First-principles data

Task: estimate the HSE06 on r²SCAN geometries result for an In atom (bonded to 6 O at 2.12 to 2.28 Å) (the lower in coupling of 2 such) in amorphous In-Ga-Zn-O (In:Ga:Zn = 4:1:1) (defect-free quenched configuration #6) (remark: such values missed their lab check, which had only other elements; a learned potential made the glass).
Answer: quadrupole coupling C_Q of ¹¹⁵In 153 MHz

Q: What does DFT (r2SCAN) give for an In atom (neighbours O at 1.99, 2.06, 2.18, 2.29 and 2.61 Å; nearest metal In at 3.16 Å; 2.46 Å from the defect) at an O vacancy (charge +2; the missing O was bonded to 3 In; nearest metals In at 2.2 Å, In at 2.5 Å, In at 3.1 Å, Ga at 3.5 Å and In at 3.5 Å) in amorphous In-Ga-Zn-O (In:Ga:Zn = 3:1:1) (remark: such values missed their lab check, which had only other elements; a learned potential made the glass; the sign means little, as η is near 1)?
A: The quadrupole coupling C_Q of ¹¹⁵In is -478 MHz and the field-gradient asymmetry η is 0.96.

Q: What does LAK on r²SCAN geometries give for an In atom (bonded to 4 O; to 5 O without the defect; 2.49 Å from the defect) at an O vacancy with one H 2.5 Å away (charge -1; as H on metal; the missing O was bonded to 3 In; the metals nearest to the vacant site are In at 1.7 Å, In at 2.0 Å, In at 2.5 Å, In at 3.3 Å and In at 4.0 Å) in In$_{2}$O$_{3}$ in the amorphous phase (remark: such values missed their lab check, which had only other elements; a learned potential made the glass; it may ionize in a larger cell; metals trap two of the electrons, and in HSE06 such forms are almost never as stable as charge +1)?
A: The quadrupole coupling C_Q of ¹¹⁵In is 268 MHz.

Q: What does HSE06 on r²SCAN geometries give for an In atom (bonded to 5 O; 3.29 Å from the defect) at an O vacancy holding two H (charge 0; as two H on metals; the missing O was bonded to 2 In, 1 Ga and 1 Zn; nearest metals Zn at 2.1 Å, In at 2.2 Å, Ga at 2.3 Å, In at 2.4 Å and In at 3.3 Å) in amorphous In-Ga-Zn-O (In:Ga:Zn = 1:2:1) (remark: such values missed their lab check, which had only other elements; a learned potential made the glass)?
A: The quadrupole coupling C_Q of ¹¹⁵In is 92 MHz.

Q: What does HSE06 on r²SCAN geometries give for an In atom (neighbours O at 2.15, 2.18, 2.18 and 2.25 Å; H at 1.68 Å; nearest metal Ga at 2.84 Å; 1.68 Å from the defect) at an O vacancy holding one H (charge -1; as H on metal; the missing O was bonded to 1 In and 2 Ga; nearest metals Ga at 1.4 Å, Ga at 1.6 Å, In at 2.4 Å, Ga at 2.8 Å and Ga at 3.4 Å) in amorphous In-Ga mixed oxide with a molar In-to-Ga ratio of 1:5 (remark: such values missed their lab check, which had only other elements; a learned potential made the glass; metals trap two of the electrons, and in HSE06 such forms are almost never as stable as charge +1)?
A: The quadrupole coupling C_Q of ¹¹⁵In is -432 MHz and the field-gradient asymmetry η is 0.30.

Q: What does DFT (r2SCAN) give for an In atom (bonded to 6 O at 2.09 to 2.34 Å) in amorphous In-Ga-Zn-O (In:Ga:Zn = 10:1:1) (defect-free quenched configuration #5) (remark: such values missed their lab check, which had only other elements; a learned potential made the glass)?
A: The quadrupole coupling C_Q of ¹¹⁵In is -159 MHz and the field-gradient asymmetry η is 0.32.

Q: What does HSE06 on r²SCAN geometries give for an In atom (bonded to 4 O at 2.04 to 2.08 Å) in amorphous In-Ga-Zn oxide (In:Ga:Zn = 3:2:1) (defect-free, quenched sample 7) (remark: such values missed their lab check, which had only other elements; a learned potential made the glass)?
A: The quadrupole coupling C_Q of ¹¹⁵In is -162 MHz.

Task: estimate the HSE06 on r²SCAN geometries result for an In atom (bonded to 6 O at 2.10 to 2.35 Å) in amorphous In-Ga oxide (In:Ga = 2:1) (defect-free, quenched sample 7) (remark: such values missed their lab check, which had only other elements; a learned potential made the glass).
Answer: quadrupole coupling C_Q of ¹¹⁵In -237 MHz

Q: What does DFT (r2SCAN) give for an In atom (bonded to 6 O at 2.14 to 2.28 Å) (the lower in coupling of 2 such) in amorphous In-Zn mixed oxide with a molar In-to-Zn ratio of 2:1 (defect-free quenched configuration #6) (remark: such values missed their lab check, which had only other elements; a learned potential made the glass)?
A: The quadrupole coupling C_Q of ¹¹⁵In is -134 MHz and the field-gradient asymmetry η is 0.31.

Task: estimate the DFT (r2SCAN) result for an In atom (bonded to 6 O; to 7 O without the defect; 2.59 Å from the defect) at interstitial H (charge -1; as a hydroxyl; nearest metals In at 2.5 Å, In at 2.6 Å, In at 2.6 Å, Ga at 2.7 Å and Zn at 3.0 Å) in amorphous In-Ga-Zn-O (In:Ga:Zn = 5:1:3) (remark: such values missed their lab check, which had only other elements; a learned potential made the glass; it may ionize in a larger cell; metals trap two of the electrons, and in HSE06 such forms are almost never as stable as charge +1).
Answer: quadrupole coupling C_Q of ¹¹⁵In 164 MHz and field-gradient asymmetry η 0.71

Q: What does HSE06 on r²SCAN geometries give for an In atom (bonded to 5 O; 3.89 Å from the defect) at an O vacancy holding one H (charge +1; as H on metal; the missing O was bonded to 1 In and 2 Ga; nearest metals Ga at 2.0 Å, In at 2.1 Å, Ga at 2.2 Å, Ga at 3.1 Å and In at 3.6 Å) in amorphous In-Ga-Zn-O (In:Ga:Zn = 1:4:1) (remark: such values missed their lab check, which had only other elements; a learned potential made the glass)?
A: The quadrupole coupling C_Q of ¹¹⁵In is -202 MHz.

Task: estimate the DFT (r2SCAN) result for an In atom (bonded to 6 O; 3.81 Å from the defect) at an O vacancy with one H 2.7 Å away (charge -1; as H on metal; the missing O was bonded to 1 In, 1 Ga and 1 Zn; the metals nearest to the vacant site are Ga at 1.6 Å, Zn at 1.7 Å, In at 2.3 Å, Zn at 3.2 Å and Zn at 3.7 Å) in amorphous In-Ga-Zn-O (In:Ga:Zn = 5:1:6) (remark: such values missed their lab check, which had only other elements; a learned potential made the glass; it may ionize in a larger cell; metals trap two of the electrons, and in HSE06 such forms are almost never as stable as charge +1).
Answer: quadrupole coupling C_Q of ¹¹⁵In -156 MHz and field-gradient asymmetry η 0.59

Task: estimate the HSE06 on r²SCAN geometries result for an In atom (bonded to 6 O at 2.17 to 2.28 Å) in amorphous In-Zn mixed oxide with a molar In-to-Zn ratio of 5:1 (defect-free quenched configuration #6) (remark: such values missed their lab check, which had only other elements; a learned potential made the glass).
Answer: quadrupole coupling C_Q of ¹¹⁵In 139 MHz

Q: What does LAK on r²SCAN geometries give for an In atom (bonded to 5 O; 2.95 Å from the defect) at an O vacancy (charge +2; the missing O was bonded to 2 In and 2 Zn; nearest metals Zn at 2.1 Å, Zn at 2.5 Å, In at 2.5 Å, Zn at 2.9 Å and In at 2.9 Å) in amorphous In-Zn oxide (In:Zn = 1:3) (remark: such values missed their lab check, which had only other elements; a learned potential made the glass; includes a lasting rearrangement of the glass; the sign means little, as η is near 1)?
A: The quadrupole coupling C_Q of ¹¹⁵In is 261 MHz.

Q: What does HSE06 on r²SCAN geometries give for an In atom (bonded to 5 O; to 6 O without the defect; 3.77 Å from the defect) at an O vacancy with one H 3.3 Å away (charge -1; as H on metal; the missing O was bonded to 1 In and 2 Ga; the metals nearest to the vacant site are In at 1.5 Å, Ga at 1.7 Å, Ga at 2.7 Å, Ga at 3.5 Å and In at 3.7 Å) in amorphous In-Ga mixed oxide with a molar In-to-Ga ratio of 1:1 (remark: such values missed their lab check, which had only other elements; a learned potential made the glass; metals trap two of the electrons, and in HSE06 such forms are almost never as stable as charge +1; the sign means little, as η is near 1)?
A: The quadrupole coupling C_Q of ¹¹⁵In is -243 MHz.

Task: estimate the LAK on r²SCAN geometries result for an In atom (bonded to 5 O; 3.85 Å from the defect) (the higher in coupling of 2 such) at an O vacancy holding one H (charge +1; as H on metal; the missing O was bonded to 2 In and 1 Ga; nearest metals In at 2.0 Å, Ga at 2.0 Å, In at 2.1 Å, Ga at 3.2 Å and Zn at 3.6 Å) in amorphous In-Ga-Zn oxide (In:Ga:Zn = 2:1:2) (remark: such values missed their lab check, which had only other elements; a learned potential made the glass; includes a lasting rearrangement of the glass).
Answer: quadrupole coupling C_Q of ¹¹⁵In -147 MHz

Q: What does LAK on r²SCAN geometries give for an In atom (bonded to 6 O; 3.42 Å from the defect) at an O vacancy with one H 2.2 Å away (charge -1; as H on metal; the missing O was bonded to 2 Ga and 1 Zn; the metals nearest to the vacant site are Ga at 1.6 Å, Ga at 1.6 Å, Zn at 2.1 Å, Ga at 3.2 Å and Zn at 3.4 Å) in amorphous InGaZnO4 (cooled at 3 K/ps) (remark: such values missed their lab check, which had only other elements; a learned potential made the glass; metals trap two of the electrons, and in HSE06 such forms are almost never as stable as charge +1)?
A: The quadrupole coupling C_Q of ¹¹⁵In is -106 MHz.

Q: What does HSE06 on r²SCAN geometries give for an In atom (bonded to 5 O and 1 H; to 6 O without the defect; 2.07 Å from the defect) at an O vacancy holding one H (charge +1; as H on metal; the missing O was bonded to 4 In; nearest metals In at 2.0 Å, In at 2.2 Å, In at 2.4 Å, In at 2.6 Å and In at 3.3 Å) in amorphous In-Ga mixed oxide with a molar In-to-Ga ratio of 3:1 (remark: such values missed their lab check, which had only other elements; a learned potential made the glass)?
A: The quadrupole coupling C_Q of ¹¹⁵In is 187 MHz.

Q: What does HSE06 on r²SCAN geometries give for an In atom (bonded to 4 O; to 5 O without the defect; 2.37 Å from the defect) at an O vacancy holding one H (charge +1; as H on metal; the missing O was bonded to 2 In and 2 Ga; nearest metals Ga at 1.9 Å, Ga at 2.2 Å, In at 2.4 Å, In at 2.4 Å and Zn at 3.5 Å) in amorphous In-Ga-Zn-O (In:Ga:Zn = 2:3:1) (remark: such values missed their lab check, which had only other elements; a learned potential made the glass)?
A: The quadrupole coupling C_Q of ¹¹⁵In is 440 MHz.

Task: estimate the DFT (r2SCAN) result for an In atom (neighbours O at 2.14, 2.15, 2.26 and 2.32 Å; H at 1.73 Å; nearest metal Zn at 3.08 Å; 1.73 Å from the defect) at an O vacancy with one H 2.9 Å away (charge -1; as H on metal; the missing O was bonded to 2 In, 1 Ga and 1 Zn; the metals nearest to the vacant site are Ga at 1.6 Å, In at 1.9 Å, Zn at 2.3 Å, In at 2.3 Å and Zn at 3.0 Å) in amorphous In-Ga-Zn oxide (In:Ga:Zn = 2:1:1) (remark: such values missed their lab check, which had only other elements; a learned potential made the glass; it may ionize in a larger cell; metals trap two of the electrons, and in HSE06 such forms are almost never as stable as charge +1).
Answer: quadrupole coupling C_Q of ¹¹⁵In -420 MHz and field-gradient asymmetry η 0.19

Task: estimate the DFT (r2SCAN) result for an In atom (bonded to 6 O; 3.25 Å from the defect) at an O vacancy (charge +2; the missing O was bonded to 2 In and 2 Zn; nearest metals Zn at 2.2 Å, Zn at 2.7 Å, In at 2.8 Å, In at 3.0 Å and Zn at 3.1 Å) in amorphous In-Zn mixed oxide with a molar In-to-Zn ratio of 1:2 (remark: such values missed their lab check, which had only other elements; a learned potential made the glass).
Answer: quadrupole coupling C_Q of ¹¹⁵In 282 MHz and field-gradient asymmetry η 0.51

Q: What does LAK on r²SCAN geometries give for an In atom (bonded to 5 O and 1 H; to 6 O without the defect; 2.12 Å from the defect) at an O vacancy holding one H (charge -1; as H on metal; the missing O was bonded to 1 In and 3 Zn; nearest metals Zn at 2.0 Å, Zn at 2.2 Å, In at 2.2 Å, Zn at 2.4 Å and Zn at 3.2 Å) in amorphous In-Ga-Zn oxide (In:Ga:Zn = 2:1:3) (remark: such values missed their lab check, which had only other elements; a learned potential made the glass; it may ionize in a larger cell; metals trap two of the electrons, and in HSE06 such forms are almost never as stable as charge +1)?
A: The quadrupole coupling C_Q of ¹¹⁵In is -174 MHz.

Task: estimate the LAK on r²SCAN geometries result for an In atom (bonded to 5 O; to 6 O without the defect; 2.41 Å from the defect) at an O vacancy (charge 0; the missing O was bonded to 2 In and 2 Zn; nearest metals Zn at 1.8 Å, In at 1.9 Å, Zn at 2.1 Å, In at 2.4 Å and Ga at 3.4 Å) in amorphous In-Ga-Zn-O (In:Ga:Zn = 4:2:3) (remark: such values missed their lab check, which had only other elements; a learned potential made the glass).
Answer: quadrupole coupling C_Q of ¹¹⁵In 276 MHz

Q: What does LAK on r²SCAN geometries give for an In atom (bonded to 5 O; 3.95 Å from the defect) at interstitial H (charge -1; as a hydroxyl; nearest metals Ga at 2.4 Å, Ga at 2.5 Å, In at 2.6 Å, In at 2.7 Å and Zn at 3.2 Å) in amorphous In-Ga-Zn-O (In:Ga:Zn = 3:1:2) (remark: such values missed their lab check, which had only other elements; a learned potential made the glass; it may ionize in a larger cell; metals trap two of the electrons, and in HSE06 such forms are almost never as stable as charge +1)?
A: The quadrupole coupling C_Q of ¹¹⁵In is -82 MHz.

Task: estimate the LAK on r²SCAN geometries result for an In atom (bonded to 5 O; 3.50 Å from the defect) at an O vacancy holding two H (charge +2; as one H on metal and a hydroxyl; the missing O was bonded to 2 In and 1 Ga; nearest metals Ga at 1.9 Å, In at 2.3 Å, In at 2.4 Å, In at 3.4 Å and Ga at 3.5 Å) in amorphous In-Ga mixed oxide with a molar In-to-Ga ratio of 1:2 (remark: such values missed their lab check, which had only other elements; a learned potential made the glass; includes a lasting rearrangement of the glass).
Answer: quadrupole coupling C_Q of ¹¹⁵In 68 MHz

Q: What does LAK on r²SCAN geometries give for an In atom (bonded to 5 O; 2.39 Å from the defect) at interstitial H (charge -1; as a hydroxyl; nearest metals Zn at 2.2 Å, In at 2.4 Å, Zn at 2.4 Å, Zn at 2.7 Å and Zn at 3.0 Å) in amorphous In-Ga-Zn-O (In:Ga:Zn = 1:1:2) (remark: such values missed their lab check, which had only other elements; a learned potential made the glass; it may ionize in a larger cell; metals trap two of the electrons, and in HSE06 such forms are almost never as stable as charge +1)?
A: The quadrupole coupling C_Q of ¹¹⁵In is 82 MHz.

Task: estimate the DFT (r2SCAN) result for an In atom (bonded to 5 O; 2.84 Å from the defect) at an O vacancy holding one H (charge +1; as H on metal; the missing O was bonded to 2 In and 2 Zn; nearest metals Zn at 2.0 Å, In at 2.2 Å, Zn at 2.3 Å, In at 2.4 Å and In at 2.8 Å) in amorphous In-Zn mixed oxide with a molar In-to-Zn ratio of 1:5 (remark: such values missed their lab check, which had only other elements; a learned potential made the glass).
Answer: quadrupole coupling C_Q of ¹¹⁵In 300 MHz and field-gradient asymmetry η 0.75

Q: What does DFT (r2SCAN) give for an In atom (bonded to 6 O; 3.65 Å from the defect) at an O vacancy holding two H (charge 0; as two H on metals; the missing O was bonded to 2 In and 2 Zn; nearest metals Zn at 2.0 Å, In at 2.1 Å, Zn at 2.5 Å, In at 2.7 Å and In at 3.4 Å) in amorphous In-Zn mixed oxide with a molar In-to-Zn ratio of 1:1 (remark: such values missed their lab check, which had only other elements; a learned potential made the glass; the structure isn't a minimum in HSE06)?
A: The quadrupole coupling C_Q of ¹¹⁵In is 101 MHz and the field-gradient asymmetry η is 0.77.

Task: estimate the DFT (r2SCAN) result for an In atom (bonded to 5 O; 3.36 Å from the defect) at an O vacancy with one H 4.2 Å away (charge -1; as H on metal; the missing O was bonded to 1 In and 3 Zn; the metals nearest to the vacant site are Ga at 1.5 Å, In at 1.8 Å, Zn at 2.5 Å, Zn at 2.6 Å and Zn at 3.3 Å) in amorphous In-Ga-Zn-O (In:Ga:Zn = 1:1:4) (remark: such values missed their lab check, which had only other elements; a learned potential made the glass; metals trap two of the electrons, and in HSE06 such forms are almost never as stable as charge +1).
Answer: quadrupole coupling C_Q of ¹¹⁵In -161 MHz and field-gradient asymmetry η 0.78